First-principles data

In the lab, MoTe2 (P63/mmc) shows a density of 7.7 g/cm³ and a cohesive energy of 4.05 eV per atom (heats of formation). Within r2SCAN+rVV10, 3R-MoTe2 in R3m is found to have a crystallographic density Dx of 7.53 g/cm³, an energy relative to competing phases of -75 meV/atom and a cohesive energy (E_coh) of 3.97 eV per atom.
Ca2NiSi2 in No. 63 was studied in r2SCAN, where its crystallographic density Dx equals 3.05 g/cm³, its energy relative to competing phases equals 63 meV/atom, its cohesive energy (E_coh) equals 4.18 eV per atom and its D(EF) equals 0.49 per eV per atom.
Within r2SCAN, MnSi2Zr in No. 71 is found to have a crystallographic density Dx of 5.67 g/cm³, a cohesive energy (E_coh) of 5.21 eV per atom and a D(EF) of 0.37 per eV per atom.
Within r2SCAN+U, Cl6CoNb in No. 5 is found to have a crystallographic density Dx of 2.95 g/cm³.
Ca4Fe2O7 in No. 12 was studied in r2SCAN+U, where its crystallographic density Dx equals 3.87 g/cm³.
GeNi2PSr2 in No. 62 was studied in r2SCAN+rVV10, where its crystallographic density Dx equals 5.27 g/cm³, its energy relative to competing phases equals 79 meV/atom, its cohesive energy (E_coh) equals 4.25 eV per atom and its D(EF) equals 0.68 per eV per atom.
double perovskite Ba2LuO6Ta was studied in r2SCAN, where its crystallographic density Dx equals 8.19 g/cm³, its energy relative to competing phases equals -100 meV/atom and its cohesive energy (E_coh) equals 6.83 eV per atom.
Within r2SCAN, CuFePd in No. 156 is found to have a crystallographic density Dx of 9.55 g/cm³, a cohesive energy (E_coh) of 4.21 eV per atom and a D(EF) of 0.473 per eV per atom.